Simulation summary

Crystal	Space group	System	Theory	Remark	Result	experiment
Pt5PbSi	P4/mmm, #123	neutral Pb self-interstitial (Pb_i), supercell of 28 atoms	r2SCAN	-	largest shift of a host atom 2.711 Å	-
YHfN2	R-3m	(11-20) surface, 8.2 Å film	optB88-vdW	-	work function 2.98 eV	-
NbW	Cmmm, #65	(010) facet, slab thickness = 11.3 Å	r2SCAN+rVV10	-	surface energy 3.08 J/m2	-
Sr3CaAl8	Cm, #8	neutral missing Sr atom (v_Sr) (next to 12 Al, 3 Ca and 1 Sr), supercell of 36 atoms	rev-vdW-DF2	-	density of states within about 0.4 eV of the Fermi level 0.500 states/eV per atom	-
Sr2Zn2Sb2O	P6_3/mmc, #194	In-on-Zn substitution (In_Zn), site fraction 1/12	HSE06	-	computed widest gap near the Fermi level 0.954 eV; computed gap between filled and empty levels 0.000 eV	-
La2Y3	R-3m, #166	(11-20) facet, slab thickness = 3.6 Å	HSE12	doubtful: it includes the strain energy of another functional's geometry	surface energy 0.94 J/m2	-
In2Al2PSb3	Pm, #6	-	r2SCAN	-	lattice constant a 7.559 Å; lattice constant b 4.367 Å; lattice constant c 7.620 Å	-
Na	Im-3m, #229	-	r2SCAN+D3(BJ)	-	computed band gap 0.00 eV	band gap = 0 eV (bcc, a metal, no gap)
Al2Sn2Si2O11	P-1	-	SevenNet-l3i5+D3(BJ) (machine-learned potential)	doubtful: the cell and its end members may not have kept one structure	energy of mixing from Al2Si4O11 and Al2Sn4O11 in the P-1 structure 94.34 meV/atom	-
PdGeS2Se	C2/m	-	LDA	doubtful: it includes the strain energy of another functional's geometry	formation energy -0.38 eV/atom	-
β-SeO2	-	Fe-on-Se substitution (Fe_Se) (site 2 of 2), site fraction 1/8	HSE06	-	computed widest gap near the Fermi level 2.312 eV; computed gap between filled and empty levels 2.312 eV; net spin moment of the cell 4 μB; largest spin moment on one atom 3.335 μB	-
PtAg3	P-6m2, #187	-	r2SCAN+D3(BJ)-ATM+SOC	-	formation energy -0.02 eV/atom	-